Calculations on the band of the Si-O stretch of O bonded to Hf and Si (mixed with the Si-O stretch of OH bonded to Si; antisymmetric Hf-O stretch of O bonded to Hf and Si; the lower in wavenumber of 2 such; one mode per cell) at the reacting site after the step O-H* + O-HfBr3* → (O)2HfBr2* + HBr (earlier: HfBr4 binds at O-H and loses Br as HBr) on amorphous SiO2 with 4.1 OH per nm² (1.5 nm² cell) with r²SCAN+rVV10 (remark: not checked against measurements; one small patch, and a learned potential made the glass; the product may have lower forms) yield an IR intensity per cell from the dynamic dipole normal to the surface of 3.9 km/mol.